Calculated properties

gas-phase ion-pair dissociation e⁻ + SnCl3(OH) → SnCl2(OH)⁺ + Cl⁻ + e⁻
functional: B2GP-PLYP-D3(BJ)//ωB97X-D3(BJ)
remark: not checked against measurements
Eth (thermochemical, 0 K): 8.51 eV

gas-phase dissociative electron attachment e⁻ + In(NHMe)3 → In(NHMe)2⁻ + NHMe
functional: ωB97M-V//ωB97X-D3(BJ)
remark: not checked against measurements
Eth (thermochemical, 0 K): 0.79 eV

gas-phase ion-pair formation e⁻ + WCl5(NCMe) → WCl4(NCMe)⁺ + Cl⁻ + e⁻, NCMe: acetonitrile
functional: B2GP-PLYP-D3(BJ)//ωB97X-D3(BJ)
remark: not checked against measurements
Eth (thermochemical, 0 K): 6.42 eV

polar dissociation of an isolated MoOCl(NH2) molecule to MoOCl⁺ and NH2⁻ by electron impact
functional: B2GP-PLYP-D3(BJ)//ωB97X-D3(BJ)
remark: not checked against measurements; a ground state's spin is unsure
Eth (thermochemical, 0 K): 11.31 eV